formula	symmetry	system	theory	remark	result
H-terminated Si(100)-(2×1) (one H per dimer atom)	-	C atom (in C3H6O2; bonded to 3 H and C) of reacted EtCOOH (inserted into a surface Si-Si bond), coverage 0.85 per nm²	HSE06 ΔSCF on r2SCAN+rVV10 geometries	not checked against measurements; other products may be lower	core-level C 1s binding-energy shift (relative to C bonded to 3 H and C in gaseous EtCOOH) -0.99 eV
clean TiN(100)	-	C atom (bonded to 2 C, and to Ti of the surface; one of 2 alike) of intact adsorbed 3-hexyne, coverage 0.86 per nm²	r2SCAN ΔSCF on r2SCAN+rVV10 geometries	not checked against measurements; a bond of the surface opens	core-level C 1s binding-energy shift (relative to C bonded to 2 C in gaseous hexyne, after adding the adsorbate-free surface's work function) -3.94 eV; initial-state part of the C 1s shift (relative to C bonded to 2 C in gaseous hexyne, after adding the adsorbate-free surface's work function) -0.94 eV; final-state (screening) part of the C 1s shift (relative to C bonded to 2 C in gaseous hexyne, after adding the adsorbate-free surface's work function) -3.00 eV
bare, unpassivated amorphous InGaZnO4	-	C atom (in C4H10Ga; bonded to 3 H and C; one of 2 alike) of reacted GaEt3 (split into C4H10Ga (on O) and C2H5 (on Ga)), coverage 0.86 per nm²	HSE06 ΔSCF on r2SCAN+rVV10 geometries	not checked against measurements; one small patch, and a learned potential made the glass; other products may be lower	C 1s XPS chemical shift vs. C bonded to 3 H and one C in gaseous TEGa -0.46 eV
bare (110)-oriented tungsten surface	-	C atom (in C2H6N; bonded to 3 H and N; one of 4 alike) of reacted Sn(NMe2)4 (split into C4H12N2Sn (on W) and 2 × C2H6N (on W)), coverage 0.88 per nm²	RPBE ΔSCF on r2SCAN+rVV10 geometries	not checked against measurements; other products may be lower	ΔBE(C 1s) relative to C bound to 3 H and N in TDMASn vapor after adding the pre-adsorption work function φ -0.84 eV
α-cristobalite SiO2 (101) with silanol number αOH = 4.9 nm⁻² (single silanols)	-	C atom (in C6H20HfN3O3Sn; bonded to 3 H and N; C-N 1.45 Å; one of 4 alike) of the adsorbed product of the step Sn-O-H* + Hf(NMe2)4 → Sn-O-Hf(NMe2)3* + HNMe2 (earlier: SnCl4 binds at O-H and loses Cl as HCl, then H2O replaces the grafted group's Cl with OH, releasing HCl (three times)), coverage 0.61 per nm²	HSE06 ΔSCF on r2SCAN+rVV10 geometries	not checked against measurements; the product may have lower forms	C 1s binding energy shift relative to C bonded to 3 H and one N in gas-phase TDMAH 0.11 eV
diamond-cubic Ge	Fd-3m	C on Ge's site next to N on Ge's site, at the measured lattice, charge -3, atom: C with 1 N at 1.24 Å and 2 Ge at 2.05 to 2.10 Å, part of the defect	HSE06 ΔSCF on r2SCAN geometries	such values missed their lab check; one k-point can split like atoms by about 0.3 eV	C 1s core-level binding energy shift relative to substitutional C on the Ge site in charge state 0 0.18 eV
adsorbate-free CoSi2(111) cut to expose an intact Si-Co-Si sandwich layer	-	C atom (in C2H3O; bonded to 3 H and C) of reacted acetic acid (split into C2H3O (on Co and Si) and OH (on Si)), coverage 0.91 per nm²	r2SCAN ΔSCF on r2SCAN+rVV10 geometries	not checked against measurements; other products may be lower	work-function-corrected C 1s BE shift (adsorbate-free surface Φ added) relative to C bonded to 3 H and C in gas-phase AcOH -1.93 eV; initial-state term of ΔEB(C 1s) relative to C bonded to 3 H and C in gaseous AcOH (adsorbate-free work function φ added to the surface EB) 0.56 eV; screening contribution to the C 1s binding energy shift with respect to C bound to 3 H and C in gaseous AcOH (adsorbate-free surface work function added) -2.49 eV
Ru(0001), with a quarter layer of O in hcp hollows (2×2)	-	C atom (bonded to 3 H and Si; C-Si 1.89 Å; one of 2 alike) of intact adsorbed SiMe3(NHSiMe3), coverage 0.99 per nm²	r2SCAN ΔSCF on r2SCAN+rVV10 geometries	not checked against measurements	core-level C 1s binding-energy shift (relative to C bonded to 3 H and Si in gaseous SiMe3(NHSiMe3), after adding the adsorbate-free surface's work function) -0.92 eV; initial-state part of the C 1s shift (relative to C bonded to 3 H and Si in gaseous SiMe3(NHSiMe3), after adding the adsorbate-free surface's work function) 1.54 eV; final-state (screening) part of the C 1s shift (relative to C bonded to 3 H and Si in gaseous SiMe3(NHSiMe3), after adding the adsorbate-free surface's work function) -2.46 eV